DFT results

When an O atom (neighbours Ga at 1.84 Å (which has 4 O), Ga at 1.89 Å (5 O), Ga at 1.95 Å (4 O); 3.61 Å from the defect) at an O vacancy with one H 3.6 Å away (charge -1; as H on metal; the missing O was bonded to 1 In and 2 Ga; the metals nearest to the vacant site are In at 1.5 Å, Ga at 1.7 Å, In at 2.5 Å, Ga at 3.0 Å and Ga at 3.3 Å) in amorphous InGaO_x (In/Ga = 1/2) is calculated with HSE06 on r2SCAN geometries (remark: such values missed their lab check; a learned potential made the glass; metals trap two of the electrons, and in HSE06 such forms are almost never as stable as charge +1), the C_Q(¹⁷O) is 4.81 MHz and the EFG tensor asymmetry is 0.82.